Simulation summary

Q: What does PBE give for the (11-20) facet of germanium carbide (GeC) in R-3m (16.3 Å thick)?
A: The calculated bandgap energy is 0.00 eV.

Task: estimate the PBE result for Se substituting for S (4-fold site) in sodium tetrasulfide (NaS₂) in I-42d (1/16 substitution).
Answer: unit-cell parameter a 9.728 Å, lattice constant c 11.99 Å, average distance from the dopant atom to the nearest neighboring atom 2.277 Å and change in average atomic volume 1.231 %

Q: What does LDA give for a neutral O monovacancy (3-fold site) in PbGeO₄ in Cmmm (24-atom simulation cell, with respect to the elemental phases)?
A: The E_form is 2.62 eV.

Q: What does LDA give for hafnium tetrachloride (HfCl₄) in P2/c (remark: doubtful: it includes the strain energy of another functional's geometry)?
A: The E_form is -2.03 eV atom⁻¹.
In experiments on it, the formation enthalpy is -237 kcal/mol (298 K).

Task: estimate the PBE result for the ordered TaAs₀.₅P₀.₅ (010) surface in Imm2 (5.1 Å thick).
Answer: E_vac − EF 4.51 eV

Task: estimate the LDA result for Ti3Cr3C2N4 in P3m1.
Answer: unit-cell parameter a 2.922 Å and lattice constant c 13.99 Å

Task: estimate the r2SCAN result for the Ag₂AlGaAs₂I₂ (100) surface in C2 (9.2 Å thick).
Answer: calculated minimum direct band gap 1.146 eV

Task: estimate the PBE+D4 result for the (100) surface of SrI2 in Pnma (12.6 Å film).
Answer: CBM depth below vacuum 2.37 eV

Task: estimate the r2SCAN result for the YSc₂N₃ (110) surface in I4/mmm (4.6 Å thick).
Answer: γ_surf 1.12 J/m^2

Q: What does PBEsol give for a neutral Ti monovacancy in a sheet of TiSTe (+3% in-plane biaxial strain, 36-atom supercell)?
A: The thickness excluding van der Waals radii is 3.044 Å, the average outward relaxation of the first-neighbor shell around the defect is 0.069 Å and the largest displacement magnitude among host-lattice atoms is 0.178 Å.

Task: estimate the HSE06 result for a two-dimensional crystal of Ti₃SnS₈.
Answer: calculated largest energy gap near the Fermi level 0.608 eV and calculated energy gap between occupied and unoccupied states 0.608 eV

Q: What does PET-MAD-S 1.6 (machine-learned potential) give for the (110) surface of TaNb3 in Fm-3m (4.7 Å film)?
A: The γ_surf is 2.35 J/m^2.